According to MACE-MPA-0 (machine-learned potential), CdZnS2 (P-6m2) has an energy of formation of -0.54 eV/atom. At the rev-vdW-DF2 level, LaRhSi3 (I4mm) shows an energy of formation of -0.78 eV/atom. At the MS2 level, Nb2Cu3Ag (R-3m) (remark: doubtful: it includes the strain energy of another functional's geometry) shows an energy of formation of 0.25 eV/atom. According to PET-OMat-S (machine-learned potential), trigonal ordered MgS<sub>0.875</sub>Se<sub>0.125</sub> (P3m1) has an energy of formation of -1.40 eV/atom. According to MACE-MPA-0 (machine-learned potential), tetragonal Pt<sub>3</sub>CoSi<sub>4</sub> (I4mm) has an energy of formation of -0.54 eV/atom. According to PET-MAD-S 1.6 (machine-learned potential), NaIn5S8 (F-43m) has an energy of formation of -0.87 eV/atom. At the MACE-MPA-0 (machine-learned potential) level, orthorhombic Al<sub>4</sub>NbTi (Amm2) shows an energy of formation of -0.40 eV/atom. According to GGA-PBEsol, Rb2Ge2Cl3Br3 (P-4m2) has an energy of formation of -1.27 eV/atom. At the LAK level, rhombohedral TaWC<sub>2</sub> (R-3m) (remark: doubtful: it includes the strain energy of another functional's geometry) shows an energy of formation of -0.15 eV/atom. At the MACE-MPA-0 (machine-learned potential) level, orthorhombic Zn<sub>2</sub>AlPtEu (Imm2) shows an energy of formation of -0.60 eV/atom. According to r²SCAN, Ga3InAs3Sb (Cm) has an energy of formation of -0.36 eV/atom. At the r²SCAN level, tetragonal Li<sub>3</sub>Ge<sub>2</sub> (P4/mbm) shows an energy of formation of -0.28 eV/atom. According to MACE-MPA-0+D3(BJ) (machine-learned potential), orthorhombic Sn<sub>2</sub>YKO<sub>6</sub> (Amm2) has an energy of formation of -2.30 eV/atom. According to PET-OMAD-S (machine-learned potential), rhombohedral VZrC<sub>2</sub> (R-3m) has an energy of formation of -0.67 eV/atom. According to PET-OMAD-S (machine-learned potential), trigonal InSc<sub>2</sub>Y<sub>3</sub>Sb<sub>6</sub> (P3m1) has an energy of formation of -0.87 eV/atom. At the GGA-PBE level, tetragonal SnTi<sub>2</sub>PbSe<sub>6</sub> (P4/mmm) shows an energy of formation of -0.54 eV/atom. At the LAK level, monoclinic TaZrSi<sub>4</sub> (C2/m) (remark: doubtful: it includes the strain energy of another functional's geometry) shows an energy of formation of -0.33 eV/atom. According to r²SCAN+rVV10, orthorhombic SnAlAg<sub>6</sub> (Pmm2) (remark: doubtful: it includes the strain energy of another functional's geometry) has an energy of formation of 0.00 eV/atom. According to GGA-PBE, monoclinic SnCo<sub>8</sub>K<sub>4</sub> (C2/m) has an energy of formation of 0.58 eV/atom. According to RPBE, tetragonal ordered ZnS<sub>0.8</sub>Se<sub>0.2</sub> (I-4m2) has an energy of formation of -0.71 eV/atom. At the r²SCAN level, trigonal BiAuS<sub>2</sub> (P3m1) (remark: doubtful: it includes the strain energy of another functional's geometry) shows an energy of formation of 0.02 eV/atom. According to GGA-PBE, rhombohedral Sn<sub>3</sub>VS<sub>7</sub>Te (R3m) has an energy of formation of -0.39 eV/atom. At the LDA level, tetragonal Hf<sub>3</sub>W<sub>2</sub>C<sub>5</sub> (I-4m2) shows an energy of formation of -0.01 eV/atom. At the LDA level, HfZr3Si4 (Pmm2) (remark: doubtful: it includes the strain energy of another functional's geometry) shows an energy of formation of -0.60 eV/atom. According to r²SCAN, a 2D sheet of ordered Sn<sub>0.5</sub>Ge<sub>0.5</sub>Se<sub>2</sub> (remark: doubtful: it includes the strain energy of another functional's geometry) has an energy of formation of -0.26 eV/atom. At the WC level, ZrTiSiGe (Pmm2) (remark: doubtful: it includes the strain energy of another functional's geometry) shows an energy of formation of -0.58 eV/atom. At the r²SCAN level, NiAgIn (P63/mmc) (remark: doubtful: it includes the strain energy of another functional's geometry) shows an energy of formation of 0.17 eV/atom. According to PBE+U, Rb3CoF5 (P4/mbm) has an energy of formation of -2.69 eV/atom. According to GGA-PBE, cubic In<sub>2</sub>Au (Fm-3m) has an energy of formation of -0.24 eV/atom. Measurements on it find a formation enthalpy of -18 kcal/mol (298.15 K). According to PET-OMat-S (machine-learned potential), CsBa2PCl2 (P-6m2) has an energy of formation of -1.78 eV/atom. According to AM05, monoclinic AgAsO<sub>2</sub> (C2/m) has an energy of formation of -0.60 eV/atom. At the SCAN level, double perovskite Ba2ScTaO6 (Fm-3m) (P4/mmm order with 100% unlike pairs) (remark: doubtful: it includes the strain energy of another functional's geometry) shows an energy of formation of -3.56 eV/atom.